DFT results

compound & space group & theory & calculated band gap [eV] \\
\hline
CuSr₂Ge & R3m, rhombohedral & HSE06 & 0.00 \\